DFT results

Crystal	Symmetry	Case	Method	Vacuum work function [eV]
Y₅RuCu₄ (110)	P4/mmm, No. 123	9.6 Å thick film	HSE06 hybrid DFT	3.34